Simulation summary

* GeSnSe4, sheet, +2.4% biaxial strain in its plane: PET-OMAD-S (machine-learned potential) lowest optical phonon at the zone centre (negative if imaginary) 62.61 cm⁻¹
* Pb3Sn2S2Se3 (R-3m, no. 166), (10-10)-plane biaxial strain: +1%: PBE strain normal to the (10-10) plane -0.862 %
* Sr6N2BiP (Fm-3m): PET-OMAD-S (machine-learned potential) bulk modulus 43 GPa
* TlLiTi4O8 (F-43m, no. 216): PBE density of states within about 0.4 eV of the Fermi level 0.395 states/eV per atom, spin polarisation near the Fermi level 15.50 %, largest spin moment on one atom 0.193 μB